Simulation summary

formula & case & method & remark & result \\
\hline
a-InZnO (In:Zn = 1:1) & O atom (bonded to 3 In and 1 Zn; 2.92 Å from the defect) at an O vacancy holding one H (charge -1; as H on metal; the missing O was bonded to 3 In and 1 Zn; nearest metals In at 1.7 Å, In at 2.3 Å, In at 2.5 Å, In at 2.5 Å and Zn at 3.5 Å) & DFT-r2SCAN & such values missed their lab check; a learned potential made the glass; it may ionize in a larger cell; metals trap two of the electrons, and in HSE06 such forms are almost never as stable as charge +1; the sign means little, as η is near 1 & quadrupole coupling C_Q of ¹⁷O -2.68 MHz; field-gradient asymmetry η 0.98 \\
zinc blende SiGe & $\mathrm{V_{Si}}$, an ordered alloy, in its lowest form at each charge & DD-r²SCAN & not checked against measurements & relaxation volume (charge +1, Fermi level at the valence band top) -6.8 Å³; relaxation volume (charge +1, Fermi level at the conduction band bottom) -9.5 Å³; slope of the formation energy with tensile biaxial strain in the (001) plane (charge +1, Fermi level at the valence band top, minimum over orientations) 17 meV/%; slope of the formation energy with tensile biaxial strain in the (001) plane (charge +1, Fermi level at the valence band top, maximum over orientations) 63 meV/%; slope of the formation energy with tensile strain under uniaxial stress along [110] (charge +1, Fermi level at the valence band top, minimum over orientations) -27 meV/%; slope of the formation energy with tensile strain under uniaxial stress along [110] (charge +1, Fermi level at the valence band top, maximum over orientations) 43 meV/% \\
gold at the Σ5 (210)[001] symmetric tilt grain boundary in fcc copper & one solute atom per 0.86 nm² & RPBE & only its sign in r2SCAN was checked against measurements & Rice-Wang change in the work of separation per solute atom (negative if embrittling) (solute left where the cleavage finds it) -0.08 eV \\
Si-terminated bare CoSi$_2$(111) surface (outermost trilayer Si-Co-Si) & W atom (in C5O5W; bonded to 5 C, and to 2 Si and Co of the surface) of reacted W(CO)6 (split into C5O5W (on Co and Si) and CO (on Co)), coverage 0.91 per nm² & PBEsol ΔSCF on r²SCAN+rVV10 geometries & its lab check passed, but had no case like this; its calibration, in a metal, may not carry over; other products may be lower; less sure for a transition metal in a compound & core-level W 4f7/2 binding energy (from the Fermi level, calibrated to one measured line) 31.38 eV \\